DFT results

compound & theory & remark & result \\
\hline
largely disordered NiTa electrode on amorphous HfO₂ & r²SCAN with HSE06 band edges & a learned potential made the glass; doubtful & p-type Schottky barrier height 4.025 eV \\
cubic HfN (100) contact to cubic Bi₄Si₃O₁₂ (100) & r²SCAN+rVV10 with HSE06 band edges & this method failed a lab check: a barrier's change between two metals on one substrate & p-type Schottky barrier height 2.91 eV \\
amorphous Al₀.₉Zr₀.₁O₁.₃₃N₀.₁₅/GaN gate stack & r²SCAN with hybrid band edges & a learned potential made the glass & valence-edge offset (barrier for holes) 1.099 eV \\
crystalline PtTa electrode on amorphous Al₂O₃ & r²SCAN with HSE06 band edges & a learned potential made the glass; doubtful & p-type Schottky barrier height 4.266 eV \\
amorphous Ca₀.₆Al₀.₄O₁.₂/GaN gate stack & r²SCAN with hybrid band edges & a learned potential made the glass & valence-edge offset (barrier for holes) 1.256 eV \\
amorphous Si₀.₆Nb₀.₄O₁.₆N₀.₄/GaN gate stack & r²SCAN with hybrid band edges & a learned potential made the glass & valence-edge offset (barrier for holes) 0.53 eV \\
crystalline Ag on amorphous HfO2 with 4.5 O/nm² between them & r²SCAN with HSE06 band edges & a learned potential made the glass; doubtful & p-type Schottky barrier height 1.776 eV \\
largely disordered Hf₃Pt electrode on amorphous ZrO₂, with 4.5 interfacial O atoms per nm² & r²SCAN with HSE06 band edges & a learned potential made the glass; doubtful & p-type Schottky barrier height 4.278 eV \\